Computed values

crystal & space group & system & method & electron affinity [eV] \\
\hline
CGe₄Si₅(010) surface & Cm & 3.7 Å slab & PBEsol & 4.35 \\
CaHI (calcium hydride iodide) & P4/nmm & sheet, 1L nanosheet & HSE06+D3 & 2.27 \\
TiSiO₄ (titanium orthosilicate) & P4̄2₁m & (100) surface plane, 8.7 Å slab & PBEsol & 5.54 \\
ZnWO4 & P21/c & (010) surface, 11.7 Å film & GAM & 4.62 \\
Cd₃Mg₂Se₂Te₃(010) surface & Cm & 4.5 Å slab & BEEF-vdW & 3.67 \\
NaIO₃ (sodium iodate) & Pnma & (100) surface plane, 6.4 Å slab & r2SCAN+rVV10 & 3.21 \\
BaMgSi & Pnma & (010) surface, 9.5 Å film & HISS+SOC & 2.44 \\
As₄CaIn₂Sr₂(010) surface & C2/m & 8.5 Å slab & PBEsol & 3.56 \\